Simulation summary

Formula & Symmetry & System & Functional & Remark & Result \\
\hline
Ir & Fm-3m & free-standing 3.11 nm thick (111) film, 14 atomic layers, with 7.8 H atoms/nm² adsorbed in an ordered layer on the top face, 300 K, current along [1-21] & RPBE on rescaled r2SCAN geometries & not checked against measurements & ballistic electrical conductance per unit transverse length 60.9 G₀/nm; ballistic conductance per unit cross-sectional area 1.50 ×10¹⁵ S/m²; specific ballistic conductance (G/A) divided by its bulk value 0.760; σ/σ$_{bulk}$ in the constant relaxation time approximation with τ = τ$_{bulk}$ 0.599; ballistic conductance relative to the clean film along the same crystal direction 0.904 \\
IrAl & Pm-3m & free-standing 1.91 nm thick (110) film, 9 atomic layers, 300 K, current along [001] & r2SCAN & not checked against measurements & ballistic electrical conductance per unit transverse length 11.8 G₀/nm; ballistic conductance per unit cross-sectional area 0.482 ×10¹⁵ S/m²; specific ballistic conductance (G/A) divided by its bulk value 1.49; σ/σ$_{bulk}$ in the constant relaxation time approximation with τ = τ$_{bulk}$ 1.30 \\
Ru & P63/mmc & free-standing 1.07 nm thick (0001) film, 5 atomic layers, with 7.9 H atoms/nm² adsorbed in an ordered layer on the top face, 300 K, current along [11-20] & PBEsol on rescaled r2SCAN geometries & not checked against measurements & G$_{ball}$/W (ΔE$_{F}$ = -0.2 eV) 19.1 G₀/nm; G$_{ball}$/W (ΔE$_{F}$ = -0.1 eV) 20.9 G₀/nm; G$_{ball}$/W (ΔE$_{F}$ = +0.1 eV) 21.6 G₀/nm; G$_{ball}$/W (ΔE$_{F}$ = +0.2 eV) 21.9 G₀/nm \\
WC & P$\bar{6}$m2 & unsupported 0.43-nm-thick nanosheet with (0001) faces, made, 3-atomic-layer slab, W termination on both surfaces, 300 K, current ∥ [11$\bar{2}$0] & PBEsol on rescaled r2SCAN geometries & not checked against measurements; very sensitive to the Fermi level & G$_{ball}$/W (ΔE$_{F}$ = -0.2 eV) 3.49 G₀/nm; G$_{ball}$/W (ΔE$_{F}$ = -0.1 eV) 3.09 G₀/nm; G$_{ball}$/W (ΔE$_{F}$ = +0.1 eV) 5.40 G₀/nm; G$_{ball}$/W (ΔE$_{F}$ = +0.2 eV) 6.66 G₀/nm \\
Al3Sc & Pm-3m & free-standing 0.61 nm thick (100) film, 3 atomic layers, both faces Al-terminated, with 6 H atoms/nm² adsorbed in an ordered layer on the top face, 300 K, current along [011] & r2SCAN & not checked against measurements & ballistic electrical conductance per unit transverse length 5.43 G₀/nm; ballistic conductance per unit cross-sectional area 0.687 ×10¹⁵ S/m²; specific ballistic conductance (G/A) divided by its bulk value 1.20; σ/σ$_{bulk}$ in the constant relaxation time approximation with τ = τ$_{bulk}$ 0.972; ballistic conductance relative to the clean film along the same crystal direction 1.00 \\
Ag & Fm$\bar{3}$m & unsupported 1.9-nm-thick nanosheet with (111) faces, made, d = 8 ML, current parallel to [1$\bar{2}$1], T = 300 K & PBEsol on rescaled r2SCAN geometries & not checked against measurements & ballistic electrical conductance per unit transverse length 20.9 G₀/nm; ballistic conductance per unit cross-sectional area 0.866 ×10¹⁵ S/m²; specific ballistic conductance (G/A) divided by its bulk value 0.978; σ/σ$_{bulk}$ in the constant relaxation time approximation with τ = τ$_{bulk}$ 0.947 \\
CuAl$_{2}$ & I4/mcm & unsupported 1.12-nm-thick nanosheet with (101) faces, made, 18 atomic layers thick, terminated on each side by Al 0.34 Å above the next Cu plane before relaxation, current in the [1$\bar{1}$$\bar{1}$] direction at 300 K & PBEsol on rescaled r2SCAN geometries & not checked against measurements; partly reconstructed from the ideal cut & ballistic electrical conductance per unit transverse length 7.98 G₀/nm; ballistic conductance per unit cross-sectional area 0.549 ×10¹⁵ S/m²; specific ballistic conductance (G/A) divided by its bulk value 0.559; σ/σ$_{bulk}$ in the constant relaxation time approximation with τ = τ$_{bulk}$ 0.384 \\
TaAs & I4$_{1}$md & unsupported 1.72-nm-thick nanosheet with (100) faces, made, d = 10 ML, current parallel to [010], T = 300 K & RPBE on rescaled r2SCAN geometries & not checked against measurements; very sensitive to the Fermi level & G$_{ball}$/W (ΔE$_{F}$ = -0.2 eV) 4.00 G₀/nm; G$_{ball}$/W (ΔE$_{F}$ = -0.1 eV) 4.38 G₀/nm; G$_{ball}$/W (ΔE$_{F}$ = +0.1 eV) 2.90 G₀/nm; G$_{ball}$/W (ΔE$_{F}$ = +0.2 eV) 4.41 G₀/nm \\
NiAl & Pm$\bar{3}$m & unsupported 1.21-nm-thick nanosheet with (110) faces, made, slab of 6 atomic layers, ordered H adlayer (8.6 atoms/nm²) on the top surface, 300 K, transport along [1$\bar{1}$0] & RPBE on rescaled r2SCAN geometries & not checked against measurements & ballistic electrical conductance per unit transverse length 11.0 G₀/nm; ballistic conductance per unit cross-sectional area 0.687 ×10¹⁵ S/m²; specific ballistic conductance (G/A) divided by its bulk value 0.689; σ/σ$_{bulk}$ in the constant relaxation time approximation with τ = τ$_{bulk}$ 0.541; ballistic conductance relative to the clean film along the same crystal direction 0.788 \\
MoP & P$\bar{6}$m2 & unsupported 1.11-nm-thick nanosheet with (0001) faces, made, 7-atomic-layer slab, Mo termination on both surfaces, 300 K, current ∥ [11$\bar{2}$0] & PBEsol on rescaled r2SCAN geometries & not checked against measurements & ballistic electrical conductance per unit transverse length 9.73 G₀/nm; ballistic conductance per unit cross-sectional area 0.682 ×10¹⁵ S/m²; specific ballistic conductance (G/A) divided by its bulk value 1.09; σ/σ$_{bulk}$ in the constant relaxation time approximation with τ = τ$_{bulk}$ 0.564 \\
NbAs & I41md & free-standing 0.59 nm thick (001) film, 4 atomic layers, unlike faces with the top one Nb-terminated, with 8.3 O atoms/nm² adsorbed in an ordered layer on the top face, 300 K, current along the more conductive in-plane <100> axis & PBEsol on rescaled r2SCAN geometries & not checked against measurements & ballistic electrical conductance per unit transverse length 3.96 G₀/nm; ballistic conductance per unit cross-sectional area 0.525 ×10¹⁵ S/m²; specific ballistic conductance (G/A) divided by its bulk value 9.66; σ/σ$_{bulk}$ in the constant relaxation time approximation with τ = τ$_{bulk}$ 9.51; ballistic conductance relative to the clean film along the same crystal direction 0.837 \\
RuAl & Pm$\bar{3}$m & unsupported 2.95-nm-thick nanosheet with (110) faces, made, slab of 14 atomic layers, ordered O adlayer (7.9 atoms/nm²) on the top surface, 300 K, transport along [1$\bar{1}$0] & RPBE on rescaled r2SCAN geometries & not checked against measurements; functionals differ widely on its moments & ballistic electrical conductance per unit transverse length 31.5 G₀/nm; ballistic conductance per unit cross-sectional area 0.815 ×10¹⁵ S/m²; specific ballistic conductance (G/A) divided by its bulk value 0.614; σ/σ$_{bulk}$ in the constant relaxation time approximation with τ = τ$_{bulk}$ 0.479; ballistic conductance relative to the clean film along the same crystal direction 0.895 \\
TiSi2 & Fddd & free-standing 1.07 nm thick (001) film, with a the shortest axis and c the longest, 5 atomic layers, with 5.1 F atoms/nm² adsorbed in an ordered layer on the top face, 300 K, current along [100] & PBEsol on rescaled r2SCAN geometries & not checked against measurements & ballistic electrical conductance per unit transverse length 5.29 G₀/nm; ballistic conductance per unit cross-sectional area 0.386 ×10¹⁵ S/m²; specific ballistic conductance (G/A) divided by its bulk value 0.575; σ/σ$_{bulk}$ in the constant relaxation time approximation with τ = τ$_{bulk}$ 0.382 \\
Mo3Si & Pm-3n & free-standing 0.67 nm thick (100) film, 5 atomic layers, both faces Mo/Si-terminated, 300 K, current along the more conductive in-plane <100> axis & PBEsol + non-self-consistent spin-orbit coupling on rescaled r2SCAN geometries & not checked against measurements & G$_{ball}$/W (ΔE$_{F}$ = -0.2 eV) 6.71 G₀/nm; G$_{ball}$/W (ΔE$_{F}$ = -0.1 eV) 9.13 G₀/nm; G$_{ball}$/W (ΔE$_{F}$ = +0.1 eV) 7.92 G₀/nm; G$_{ball}$/W (ΔE$_{F}$ = +0.2 eV) 7.96 G₀/nm \\
RhAl & Pm$\bar{3}$m & unsupported 0.84-nm-thick nanosheet with (110) faces, made, d = 4 ML, current parallel to [001], T = 300 K & r2SCAN & not checked against measurements & ballistic electrical conductance per unit transverse length 7.72 G₀/nm; ballistic conductance per unit cross-sectional area 0.710 ×10¹⁵ S/m²; specific ballistic conductance (G/A) divided by its bulk value 1.51; σ/σ$_{bulk}$ in the constant relaxation time approximation with τ = τ$_{bulk}$ 1.18 \\
Cu & Fm-3m & free-standing 0.76 nm thick (110) film, 6 atomic layers, with 5.5 F atoms/nm² adsorbed in an ordered layer on the top face, 300 K, current along [001] & PBEsol on rescaled r2SCAN geometries & not checked against measurements & ballistic electrical conductance per unit transverse length 8.31 G₀/nm; ballistic conductance per unit cross-sectional area 0.852 ×10¹⁵ S/m²; specific ballistic conductance (G/A) divided by its bulk value 0.762; σ/σ$_{bulk}$ in the constant relaxation time approximation with τ = τ$_{bulk}$ 0.549; ballistic conductance relative to the clean film along the same crystal direction 0.804 \\
Pt & Fm$\bar{3}$m & unsupported 0.9-nm-thick nanosheet with (111) faces, made, d = 4 ML, current parallel to [1$\bar{2}$1], T = 300 K & PBEsol + non-self-consistent spin-orbit coupling & not checked against measurements & G$_{ball}$/W (ΔE$_{F}$ = -0.2 eV) 18.2 G₀/nm; G$_{ball}$/W (ΔE$_{F}$ = -0.1 eV) 18.4 G₀/nm; G$_{ball}$/W (ΔE$_{F}$ = +0.1 eV) 15.6 G₀/nm; G$_{ball}$/W (ΔE$_{F}$ = +0.2 eV) 15.3 G₀/nm \\
MoSi$_{2}$ & I4/mmm & unsupported 0.59-nm-thick nanosheet with (101) faces, made, 6 atomic layers thick, terminated on each side by Si 0.99 Å above the next Mo plane before relaxation, current in the [010] direction at 300 K & PBEsol + non-self-consistent spin-orbit coupling on rescaled r2SCAN geometries & not checked against measurements & G$_{ball}$/W (ΔE$_{F}$ = -0.2 eV) 5.83 G₀/nm; G$_{ball}$/W (ΔE$_{F}$ = -0.1 eV) 5.45 G₀/nm; G$_{ball}$/W (ΔE$_{F}$ = +0.1 eV) 4.79 G₀/nm; G$_{ball}$/W (ΔE$_{F}$ = +0.2 eV) 4.44 G₀/nm \\
W & Im$\bar{3}$m & unsupported 0.67-nm-thick nanosheet with (110) faces, made, slab of 3 atomic layers, ordered Cl adlayer (7 atoms/nm²) on the top surface, 300 K, transport along [001] & PBEsol on rescaled r2SCAN geometries & not checked against measurements; the adsorbed atoms are so close that they probably repel and overlap & ballistic electrical conductance per unit transverse length 8.33 G₀/nm; ballistic conductance per unit cross-sectional area 0.964 ×10¹⁵ S/m²; specific ballistic conductance (G/A) divided by its bulk value 0.975; σ/σ$_{bulk}$ in the constant relaxation time approximation with τ = τ$_{bulk}$ 0.583; ballistic conductance relative to the clean film along the same crystal direction 0.671 \\
Mo & Im-3m & free-standing 0.95 nm thick (100) film, 6 atomic layers, 300 K, current along [011] & RPBE on rescaled r2SCAN geometries & not checked against measurements & G$_{ball}$/W (ΔE$_{F}$ = -0.2 eV) 13.7 G₀/nm; G$_{ball}$/W (ΔE$_{F}$ = -0.1 eV) 13.2 G₀/nm; G$_{ball}$/W (ΔE$_{F}$ = +0.1 eV) 11.0 G₀/nm; G$_{ball}$/W (ΔE$_{F}$ = +0.2 eV) 9.01 G₀/nm \\
TiN & Fm$\bar{3}$m & unsupported 0.45-nm-thick nanosheet with (110) faces, made, d = 3 ML, current parallel to [001], T = 300 K & PBEsol on rescaled r2SCAN geometries & not checked against measurements & G$_{ball}$/W (ΔE$_{F}$ = -0.2 eV) 4.36 G₀/nm; G$_{ball}$/W (ΔE$_{F}$ = -0.1 eV) 4.63 G₀/nm; G$_{ball}$/W (ΔE$_{F}$ = +0.1 eV) 4.68 G₀/nm; G$_{ball}$/W (ΔE$_{F}$ = +0.2 eV) 4.44 G₀/nm \\
Nb & Im$\bar{3}$m & unsupported 2.35-nm-thick nanosheet with (110) faces, made, d = 10 ML, current parallel to [001], T = 300 K & RPBE on rescaled r2SCAN geometries & not checked against measurements & ballistic electrical conductance per unit transverse length 51.3 G₀/nm; ballistic conductance per unit cross-sectional area 1.68 ×10¹⁵ S/m²; specific ballistic conductance (G/A) divided by its bulk value 0.889; σ/σ$_{bulk}$ in the constant relaxation time approximation with τ = τ$_{bulk}$ 0.809 \\
CoSi & P2$_{1}$3 & unsupported 1.1-nm-thick nanosheet with (100) faces, made, 20-atomic-layer slab, Co/Si termination on both sides, each cleaved 1.32 Å above the next Co/Si layer, in-plane current along the more conductive <100> direction at 300 K & r2SCAN & not checked against measurements; magnetic here, unlike the bulk, perhaps spuriously; functionals differ widely on its moments & G$_{ball}$/W (ΔE$_{F}$ = -0.2 eV) 3.56 G₀/nm; G$_{ball}$/W (ΔE$_{F}$ = -0.1 eV) 3.04 G₀/nm; G$_{ball}$/W (ΔE$_{F}$ = +0.1 eV) 2.72 G₀/nm; G$_{ball}$/W (ΔE$_{F}$ = +0.2 eV) 2.40 G₀/nm \\
Al & Fm$\bar{3}$m & unsupported 0.46-nm-thick nanosheet with (111) faces, made, d = 2 ML, current parallel to [1$\bar{2}$1], T = 300 K & PBEsol on rescaled r2SCAN geometries & not checked against measurements & ballistic electrical conductance per unit transverse length 10.9 G₀/nm; ballistic conductance per unit cross-sectional area 1.82 ×10¹⁵ S/m²; specific ballistic conductance (G/A) divided by its bulk value 1.21; σ/σ$_{bulk}$ in the constant relaxation time approximation with τ = τ$_{bulk}$ 1.09 \\
TaN & P$\bar{6}$m2 & unsupported 0.51-nm-thick nanosheet with (10$\bar{1}$0) faces, made, Ta-terminated upper face, dissimilar lower face, 4 atomic layers, I ∥ [0001] at 300 K & r2SCAN & not checked against measurements; a lower magnetic state may have been missed & G$_{ball}$/W (ΔE$_{F}$ = -0.2 eV) 6.65 G₀/nm; G$_{ball}$/W (ΔE$_{F}$ = -0.1 eV) 5.21 G₀/nm; G$_{ball}$/W (ΔE$_{F}$ = +0.1 eV) 4.34 G₀/nm; G$_{ball}$/W (ΔE$_{F}$ = +0.2 eV) 4.52 G₀/nm \\
Rh & Fm$\bar{3}$m & unsupported 0.4-nm-thick nanosheet with (110) faces, made, d = 3 ML, current parallel to [1$\bar{1}$0], T = 300 K & r2SCAN & not checked against measurements; magnetic here, unlike the bulk, perhaps spuriously; functionals differ widely on its moments & G$_{ball}$/W (ΔE$_{F}$ = -0.2 eV) 9.41 G₀/nm; G$_{ball}$/W (ΔE$_{F}$ = -0.1 eV) 10.0 G₀/nm; G$_{ball}$/W (ΔE$_{F}$ = +0.1 eV) 9.44 G₀/nm; G$_{ball}$/W (ΔE$_{F}$ = +0.2 eV) 9.49 G₀/nm \\
NiSi & Pnma & unsupported 1.84-nm-thick nanosheet with (010) faces, made, slab of 11 atomic layers, ordered H adlayer (3.5 atoms/nm²) on the top surface, 300 K, transport along [001] & PBEsol on rescaled r2SCAN geometries & not checked against measurements & G$_{ball}$/W (ΔE$_{F}$ = -0.2 eV) 8.26 G₀/nm; G$_{ball}$/W (ΔE$_{F}$ = -0.1 eV) 8.31 G₀/nm; G$_{ball}$/W (ΔE$_{F}$ = +0.1 eV) 7.63 G₀/nm; G$_{ball}$/W (ΔE$_{F}$ = +0.2 eV) 7.55 G₀/nm \\
RuSi & Pm$\bar{3}$m & unsupported 0.76-nm-thick nanosheet with (111) faces, made, 9-atomic-layer slab, Si termination on both surfaces, 300 K, current ∥ [1$\bar{2}$1] & PBEsol on rescaled r2SCAN geometries & not checked against measurements & ballistic electrical conductance per unit transverse length 6.86 G₀/nm; ballistic conductance per unit cross-sectional area 0.703 ×10¹⁵ S/m²; specific ballistic conductance (G/A) divided by its bulk value 1.55; σ/σ$_{bulk}$ in the constant relaxation time approximation with τ = τ$_{bulk}$ 0.821 \\
Au & Fm$\bar{3}$m & unsupported 3.1-nm-thick nanosheet with (111) faces, made, d = 13 ML, current parallel to [1$\bar{2}$1], T = 300 K & RPBE on rescaled r2SCAN geometries & not checked against measurements & G$_{ball}$/W (ΔE$_{F}$ = -0.2 eV) 31.8 G₀/nm; G$_{ball}$/W (ΔE$_{F}$ = -0.1 eV) 32.1 G₀/nm; G$_{ball}$/W (ΔE$_{F}$ = +0.1 eV) 33.1 G₀/nm; G$_{ball}$/W (ΔE$_{F}$ = +0.2 eV) 33.4 G₀/nm \\
CoAl & Pm$\bar{3}$m & unsupported 2.96-nm-thick nanosheet with (100) faces, made, 21-atomic-layer slab, Al termination on both surfaces, 300 K, current ∥ [011] & RPBE on rescaled PBEsol geometries & not checked against measurements & ballistic electrical conductance per unit transverse length 17.3 G₀/nm; ballistic conductance per unit cross-sectional area 0.445 ×10¹⁵ S/m²; specific ballistic conductance (G/A) divided by its bulk value 1.06; σ/σ$_{bulk}$ in the constant relaxation time approximation with τ = τ$_{bulk}$ 1.04; G↑/(G↑ + G↓) in the ballistic limit (↑ = majority spin) 65 % \\
Ta & Im$\bar{3}$m & unsupported 0.47-nm-thick nanosheet with (110) faces, made, d = 2 ML, current parallel to [1$\bar{1}$$\bar{1}$], T = 300 K & PBEsol + non-self-consistent spin-orbit coupling on rescaled r2SCAN geometries & not checked against measurements & ballistic electrical conductance per unit transverse length 10.0 G₀/nm; ballistic conductance per unit cross-sectional area 1.68 ×10¹⁵ S/m²; specific ballistic conductance (G/A) divided by its bulk value 0.925; σ/σ$_{bulk}$ in the constant relaxation time approximation with τ = τ$_{bulk}$ 0.778 \\
TiAl & P4/mmm & unsupported 1.02-nm-thick nanosheet with (001) faces, made, indices of the four-atom cell, 5 atomic layers, both faces Al-terminated, 300 K, current along [100] & RPBE on rescaled r2SCAN geometries & not checked against measurements & ballistic electrical conductance per unit transverse length 8.85 G₀/nm; ballistic conductance per unit cross-sectional area 0.667 ×10¹⁵ S/m²; specific ballistic conductance (G/A) divided by its bulk value 0.786; σ/σ$_{bulk}$ in the constant relaxation time approximation with τ = τ$_{bulk}$ 0.659 \\